Calculated properties

formula; system; theory; remark; C_Q (e²qQ/h) of ¹⁷O [MHz]; η (EFG)
a-InGaZnO4 (low density, 5.53 g/cc); "O atom (bonded to 1 In, 1 Ga and 2 Zn; 2.61 Å from the defect) at an O vacancy (charge +2; the missing O was bonded to 1 In and 2 Ga; nearest metals In at 2.3 Å, Ga at 2.5 Å, Zn at 2.9 Å, Ga at 3.1 Å and Ga at 3.5 Å)"; r2SCAN; "such values missed their lab check; a learned potential made the glass"; 1.74; 0.80